Fe₂CoNi (Cmcm)
functional: PBEsol
lattice constant a: 5.275 Å
lattice constant b: 8.202 Å
lattice constant c: 4.046 Å
density: 8.700 g/cm³
mean distance to the nearest neighbour: 2.387 Å
shortest distance between two atoms: 2.381 Å

BN (P6̄m2)
functional: rVV10
lattice constant a: 2.516 Å
lattice constant c: 6.628 Å
experiment: a = 2.504, c = 6.661 Å (α, hexagonal)

Ga₃AlN₃As (P3m1)
functional: PBE
lattice constant a: 3.348 Å
lattice constant c: 11.50 Å

ordered Ge₀.₂Si₀.₈ (R3̄m), As_Si defect (site 1 of 4), x_As = 4.17%
functional: PBE
lattice constant a: 3.913 Å
lattice constant c: 47.77 Å
mean distance from the doped site to its 4 nearest neighbours: 2.483 Å
change in volume per atom: 0.446 %

hcp Cs, Rb_Cs defect, 1 in every 36 substituted
functional: PBE
lattice constant a: 5.567 Å
lattice constant c: 8.746 Å
mean distance from the doped site to its 12 nearest neighbours: 5.447 Å
change in volume per atom: -0.526 %

GdSb, (001)-oriented film, thickness t ≈ 9 Å
functional: LDA
lattice constant a: 4.327 Å
mean distance to the nearest neighbour: 3.021 Å
height between the outermost atoms: 6.259 Å

PdSe₂ (Pa3̄), Ag_Pd defect, 1 in every 8 substituted
functional: r2SCAN
lattice constant a: 6.275 Å
mean distance from the doped site to its 6 nearest neighbours: 2.761 Å
change in volume per atom: 1.835 %

MgIn₂S₄ (I4₁/amd)
functional: PBEsol
lattice constant a: 7.610 Å
lattice constant c: 10.75 Å

NbRu2Al (Fm-3m), Pb substituting for Al, 1 in 8
functional: r2SCAN
lattice constant a: 6.189 Å
mean distance from the doped site to its 8 nearest neighbours: 2.750 Å
change in volume per atom: 1.654 %

AlN, Zn_Al defect, 1 in every 24 substituted
functional: PBEsol
lattice constant a: 3.126 Å
lattice constant c: 4.974 Å
mean distance from the doped site to its 4 nearest neighbours: 2.005 Å
change in volume per atom: 0.598 %

NbMoCN (R3m), O_N defect, x_O = 14.3%
functional: PBE
lattice constant a: 3.133 Å
lattice constant c: 15.41 Å
mean distance from the doped site to its 6 nearest neighbours: 2.402 Å
change in volume per atom: 0.455 %

KPd₂O₃ (R3̄m), Ba_K defect, 1 in every 8 substituted
functional: r2SCAN
lattice constant a: 6.159 Å
lattice constant c: 18.28 Å
mean distance from the doped site to its 6 nearest neighbours: 2.692 Å
change in volume per atom: 0.500 %

CdCoF₄ (Cmmm)
functional: PBEsol
lattice constant a: 6.927 Å
lattice constant b: 6.947 Å
lattice constant c: 3.318 Å
density: 5.146 g/cm³
mean distance to the nearest neighbour: 2.051 Å
shortest distance between two atoms: 1.976 Å

fcc Sc, Hf_Sc defect, 1 in every 27 substituted
functional: r2SCAN
lattice constant a: 4.638 Å
mean distance from the doped site to its 12 nearest neighbours: 3.222 Å
change in volume per atom: -0.643 %

GeBiSbS₄ (R3m)
functional: rev-vdW-DF2
lattice constant a: 3.932 Å
lattice constant c: 37.19 Å
density: 5.320 g/cm³
mean distance to the nearest neighbour: 2.713 Å
mean spacing of the layers: 12.39 Å

RhPtNiAl₃ (C2), Ag_Ni defect, 1 in every 4 substituted
functional: PBEsol
lattice constant a: 4.239 Å
lattice constant b: 12.72 Å
lattice constant c: 2.990 Å
mean distance from the doped site to its 8 nearest neighbours: 2.666 Å
change in volume per atom: 2.397 %